| Compound | Symmetry | Method | Remark | Result |
|---|---|---|---|---|
| CsKPdICl3 | Pm | GGA-PBEsol | doubtful | ε_∞ (isotropic average) 3.135; mean long-wavelength refractive index 1.771 |
| W3Ti | Pmm2 | r2SCAN+rVV10+SOC | - | cell volume per atom 16 Å3/atom |